First-principles data

With r2SCAN+rVV10, we obtain for a-GeZrNbSiO<sub>x</sub> (Ge:Zr:Nb:Si = 44:31:18:7) (remark: a learned potential made the glass; this method failed its lab check; its conductivities tend to be low) a κ<sub>AF</sub> at 100 K of 0.399 W m⁻¹ K⁻¹, a κ<sub>AF</sub> at 150 K of 0.536 W m⁻¹ K⁻¹, a κ<sub>AF</sub> at 200 K of 0.630 W m⁻¹ K⁻¹, a κ<sub>AF</sub> at 250 K of 0.696 W m⁻¹ K⁻¹, a κ<sub>AF</sub> at 400 K of 0.808 W m⁻¹ K⁻¹ and a κ<sub>AF</sub> at 500 K of 0.845 W m⁻¹ K⁻¹.
With r2SCAN+rVV10, we obtain for a-TaBaGaGeO<sub>x</sub> (Ta:Ba:Ga:Ge = 52:19:17:12) (remark: a learned potential made the glass; this method failed its lab check; its conductivities tend to be low) a κ<sub>AF</sub> at 600 K of 0.661 W m⁻¹ K⁻¹.
Calculations on a-AgSbTe (atomic ratio Ag:Sb:Te = 25:25:50) with r2SCAN+rVV10 (remark: a learned potential made the glass; this method failed its lab check; its conductivities tend to be low) yield a κ<sub>AF</sub> at 600 K of 0.177 W m⁻¹ K⁻¹.
Calculations on amorphous In52Si28W20 oxide with r2SCAN+rVV10 (remark: a learned potential made the glass; this method failed its lab check; its conductivities tend to be low) yield a κ<sub>AF</sub> at 600 K of 0.652 W m⁻¹ K⁻¹.
Calculations on a-LaZrTeO<sub>x</sub> (La:Zr:Te = 53:40:7) with r2SCAN+rVV10 (remark: a learned potential made the glass; this method failed its lab check; its conductivities tend to be low) yield a κ<sub>AF</sub> at 100 K of 0.399 W m⁻¹ K⁻¹, a κ<sub>AF</sub> at 150 K of 0.538 W m⁻¹ K⁻¹, a κ<sub>AF</sub> at 200 K of 0.634 W m⁻¹ K⁻¹, a κ<sub>AF</sub> at 250 K of 0.699 W m⁻¹ K⁻¹, a κ<sub>AF</sub> at 400 K of 0.796 W m⁻¹ K⁻¹ and a κ<sub>AF</sub> at 500 K of 0.824 W m⁻¹ K⁻¹.
Calculations on a-ZrTaHfO<sub>x</sub> (Zr:Ta:Hf = 43:34:23) with r2SCAN+rVV10 (remark: a learned potential made the glass; this method failed its lab check; its conductivities tend to be low) yield a κ<sub>AF</sub> at 600 K of 0.985 W m⁻¹ K⁻¹.
With r2SCAN+rVV10, we obtain for a-Si-Y-Al-Mg-O-N (cation ratio Si:Y:Al:Mg = 73:11:10:6, N/(N+O) = 0.2) (remark: a learned potential made the glass; this method failed its lab check; its conductivities tend to be low) a κ<sub>AF</sub> at 100 K of 0.443 W m⁻¹ K⁻¹, a κ<sub>AF</sub> at 150 K of 0.648 W m⁻¹ K⁻¹, a κ<sub>AF</sub> at 200 K of 0.795 W m⁻¹ K⁻¹, a κ<sub>AF</sub> at 250 K of 0.903 W m⁻¹ K⁻¹, a κ<sub>AF</sub> at 400 K of 1.09 W m⁻¹ K⁻¹ and a κ<sub>AF</sub> at 500 K of 1.16 W m⁻¹ K⁻¹.
With r2SCAN+rVV10, we obtain for a-Ge–As–Te–Se (15 at.% Ge, 27 at.% As, 15 at.% Te and 43 at.% Se) (remark: a learned potential made the glass; this method failed its lab check; its conductivities tend to be low) a κ<sub>AF</sub> at 600 K of 0.135 W m⁻¹ K⁻¹.
Calculations on a-Ge–Te–S (34 at.% Ge, 30 at.% Te and 36 at.% S) with r2SCAN+rVV10 (remark: a learned potential made the glass; this method failed its lab check; its conductivities tend to be low) yield a κ<sub>AF</sub> at 600 K of 0.152 W m⁻¹ K⁻¹.
Calculations on a-BiNbTeO<sub>x</sub> (Bi:Nb:Te = 16:15:69) with r2SCAN+rVV10 (remark: a learned potential made the glass; this method failed its lab check; its conductivities tend to be low) yield a κ<sub>AF</sub> at 100 K of 0.299 W m⁻¹ K⁻¹, a κ<sub>AF</sub> at 150 K of 0.388 W m⁻¹ K⁻¹, a κ<sub>AF</sub> at 200 K of 0.450 W m⁻¹ K⁻¹, a κ<sub>AF</sub> at 250 K of 0.495 W m⁻¹ K⁻¹, a κ<sub>AF</sub> at 400 K of 0.570 W m⁻¹ K⁻¹ and a κ<sub>AF</sub> at 500 K of 0.594 W m⁻¹ K⁻¹.
With r2SCAN+rVV10, we obtain for amorphous Sb30P8Te62 (remark: a learned potential made the glass; this method failed its lab check; its conductivities tend to be low) a κ<sub>AF</sub> at 100 K of 0.149 W m⁻¹ K⁻¹, a κ<sub>AF</sub> at 150 K of 0.155 W m⁻¹ K⁻¹, a κ<sub>AF</sub> at 200 K of 0.158 W m⁻¹ K⁻¹, a κ<sub>AF</sub> at 250 K of 0.159 W m⁻¹ K⁻¹, a κ<sub>AF</sub> at 400 K of 0.160 W m⁻¹ K⁻¹ and a κ<sub>AF</sub> at 500 K of 0.160 W m⁻¹ K⁻¹.
With r2SCAN+rVV10, we obtain for amorphous Ta71Hf17Zr12 oxide (remark: a learned potential made the glass; this method failed its lab check; its conductivities tend to be low) a κ<sub>AF</sub> at 600 K of 0.853 W m⁻¹ K⁻¹.
Calculations on a-B:H (44 at.% H, 1.771 g/cc) with r2SCAN+rVV10 (remark: a learned potential made the glass; the glass is under strong stress; this method failed its lab check; its conductivities tend to be low) yield a κ<sub>AF</sub> at 100 K of 0.299 W m⁻¹ K⁻¹, a κ<sub>AF</sub> at 150 K of 0.418 W m⁻¹ K⁻¹, a κ<sub>AF</sub> at 200 K of 0.532 W m⁻¹ K⁻¹, a κ<sub>AF</sub> at 250 K of 0.644 W m⁻¹ K⁻¹, a κ<sub>AF</sub> at 400 K of 0.906 W m⁻¹ K⁻¹ and a κ<sub>AF</sub> at 500 K of 1.01 W m⁻¹ K⁻¹.
With r2SCAN+rVV10, we obtain for a-BiAlTeO<sub>x</sub> (Bi:Al:Te = 35:19:46) (remark: a learned potential made the glass; this method failed its lab check; its conductivities tend to be low) a κ<sub>AF</sub> at 100 K of 0.268 W m⁻¹ K⁻¹, a κ<sub>AF</sub> at 150 K of 0.346 W m⁻¹ K⁻¹, a κ<sub>AF</sub> at 200 K of 0.401 W m⁻¹ K⁻¹, a κ<sub>AF</sub> at 250 K of 0.441 W m⁻¹ K⁻¹, a κ<sub>AF</sub> at 400 K of 0.506 W m⁻¹ K⁻¹ and a κ<sub>AF</sub> at 500 K of 0.527 W m⁻¹ K⁻¹.
With r2SCAN+rVV10, we obtain for amorphous Al69Si23Ca8 oxide (remark: a learned potential made the glass; this method failed its lab check; its conductivities tend to be low) a κ<sub>AF</sub> at 100 K of 0.504 W m⁻¹ K⁻¹, a κ<sub>AF</sub> at 150 K of 0.767 W m⁻¹ K⁻¹, a κ<sub>AF</sub> at 200 K of 0.963 W m⁻¹ K⁻¹, a κ<sub>AF</sub> at 250 K of 1.11 W m⁻¹ K⁻¹, a κ<sub>AF</sub> at 400 K of 1.35 W m⁻¹ K⁻¹ and a κ<sub>AF</sub> at 500 K of 1.43 W m⁻¹ K⁻¹.
With r2SCAN+rVV10, we obtain for amorphous Ta65Sc35 oxide (remark: a learned potential made the glass; this method failed its lab check; its conductivities tend to be low) a κ<sub>AF</sub> at 100 K of 0.394 W m⁻¹ K⁻¹, a κ<sub>AF</sub> at 150 K of 0.550 W m⁻¹ K⁻¹, a κ<sub>AF</sub> at 200 K of 0.664 W m⁻¹ K⁻¹, a κ<sub>AF</sub> at 250 K of 0.747 W m⁻¹ K⁻¹, a κ<sub>AF</sub> at 400 K of 0.884 W m⁻¹ K⁻¹ and a κ<sub>AF</sub> at 500 K of 0.928 W m⁻¹ K⁻¹.
With r2SCAN+rVV10, we obtain for a-Si<sub>0.221</sub>B<sub>0.324</sub>N<sub>0.456</sub>:H (32 at.% H, 1.967 g/cc) (remark: a learned potential made the glass; this method failed its lab check; its conductivities tend to be low) a κ<sub>AF</sub> at 600 K of 1.00 W m⁻¹ K⁻¹.
With r2SCAN+rVV10, we obtain for a-Si-Ba-Al-O-N (cation ratio Si:Ba:Al = 35:33:32, N/(N+O) = 0.24) (remark: a learned potential made the glass; this method failed its lab check; its conductivities tend to be low) a κ<sub>AF</sub> at 600 K of 0.729 W m⁻¹ K⁻¹.
Calculations on a-Si–Se (13 at.% Si and 87 at.% Se) with r2SCAN+rVV10 (remark: a learned potential made the glass; this method failed its lab check; its conductivities tend to be low) yield a κ<sub>AF</sub> at 600 K of 0.127 W m⁻¹ K⁻¹.
With r2SCAN+rVV10, we obtain for amorphous silicon boron oxide (B/(Si+B) = 0.14) (remark: a learned potential made the glass; this method failed its lab check; its conductivities tend to be low) a κ<sub>AF</sub> at 100 K of 0.437 W m⁻¹ K⁻¹, a κ<sub>AF</sub> at 150 K of 0.605 W m⁻¹ K⁻¹, a κ<sub>AF</sub> at 200 K of 0.723 W m⁻¹ K⁻¹, a κ<sub>AF</sub> at 250 K of 0.810 W m⁻¹ K⁻¹, a κ<sub>AF</sub> at 400 K of 0.967 W m⁻¹ K⁻¹ and a κ<sub>AF</sub> at 500 K of 1.03 W m⁻¹ K⁻¹.
Calculations on a-C32H13N26Si29 (2.337 g/cm3) with r2SCAN+rVV10 (remark: a learned potential made the glass; this method failed its lab check; its conductivities tend to be low) yield a κ<sub>AF</sub> at 100 K of 0.407 W m⁻¹ K⁻¹, a κ<sub>AF</sub> at 150 K of 0.642 W m⁻¹ K⁻¹, a κ<sub>AF</sub> at 200 K of 0.818 W m⁻¹ K⁻¹, a κ<sub>AF</sub> at 250 K of 0.943 W m⁻¹ K⁻¹, a κ<sub>AF</sub> at 400 K of 1.15 W m⁻¹ K⁻¹ and a κ<sub>AF</sub> at 500 K of 1.21 W m⁻¹ K⁻¹.
With r2SCAN+rVV10, we obtain for a-Hf-La-Zr-O-N (cation ratio Hf:La:Zr = 62:25:13, N/(N+O) = 0.31) (remark: a learned potential made the glass; this method failed its lab check; its conductivities tend to be low) a κ<sub>AF</sub> at 600 K of 0.882 W m⁻¹ K⁻¹.
With r2SCAN+rVV10, we obtain for a-Si-Al-O-N (cation ratio Si:Al = 67:33, N/(N+O) = 0.39) (remark: a learned potential made the glass; this method failed its lab check; its conductivities tend to be low) a κ<sub>AF</sub> at 600 K of 1.52 W m⁻¹ K⁻¹.
With r2SCAN+rVV10, we obtain for amorphous In14Ga8Te73Se5 (remark: a learned potential made the glass; this method failed its lab check; its conductivities tend to be low) a κ<sub>AF</sub> at 600 K of 0.137 W m⁻¹ K⁻¹.